Simulation summary

amorphous InGaZnO4 of low density (5.24 g/cm³), O atom (bonded to 2 Ga and 1 Zn; 3.53 Å from the defect) at interstitial H (charge -1; as a hydroxyl; nearest metals Ga at 2.4 Å, Zn at 2.5 Å, Zn at 2.5 Å, In at 2.6 Å and In at 3.1 Å) by r2SCAN meta-GGA (remark: not checked against measurements; a learned potential made the glass; metals trap two of the electrons, and in HSE06 such forms are almost never as stable as charge +1; includes a lasting rearrangement of the glass; without the cell's charged background, about 0.2 eV higher per unit of positive charge; with the core hole its sign may differ) => initial-state chemical shift of the O 1s binding energy from its mean in the defect-free film -0.29 eV, change in the atom's initial-state O 1s binding energy on introducing the defect -0.47 eV